Simulation summary

α-Al<sub>2</sub>O<sub>3</sub> (R-3c, no. 167), Zn<sub>Al</sub>-C<sub>Al</sub> associate, charge +1, spin 1/2, about C1 symmetry, nucleus: O with 4 Al at 1.87 to 2.02 Å, 2.53 Å from the atom with the most spin by PBEsol on HSE06 geometries => ¹⁷O A<sub>iso</sub> -7.98 MHz, ¹⁷O anisotropic hfi parameter (A∥ − a)/2 -15.9 MHz, eQV_zz/h at the ¹⁷O nucleus 0.99 MHz, local spin population from Voronoi analysis 0.097 electrons
aqueous-phase Ga–N bond scission by HF + H<sub>3</sub>O⁺ in the GaN model cluster GaF<sub>2</sub>(H<sub>2</sub>O)-NHGa(OH)<sub>2</sub>(H<sub>2</sub>O), with 3 extra waters treated explicitly, 1 mol L⁻¹ preassembled etchant, metal first coordinates the incoming group by B3LYP-D4/C-PCM (remark: this method missed its lab check; the metal has fewer neighbors than in many solids, so may react far more easily than its film; the metal may hold too few waters; ωB97M-V's barriers on metals are below measured ones; forms with a further bridge, which can be much lower, were left out) => G(top) − G(bottom) at 25 °C for the two points that set the ωB97M-V barrier 73.3 kJ mol⁻¹